DFT results

(101) surface of α-cristobalite SiO2 with 4.9 Q³ silanols per nm², reaction Ga-O-H* + ZrCl4 → Ga-O-ZrCl3* + HCl (next cycle's ligand exchange; following O-H* + GaMe3 → O-GaMe2* + CH4 and then O-GaMe2* + H2O → O-GaMe(OH)* + CH4 and then O-GaMe(OH)* + H2O → O-Ga(OH)2* + CH4; the grafted Ga is bonded to one O and one OH of the surface), 1.63 nm² supercell / HSE06-D3(BJ)//r²SCAN+rVV10 (remark: the starting surface has a lower form) / post-reaction slab LUMO (vs. vacuum, any volatile product removed) -2.73 eV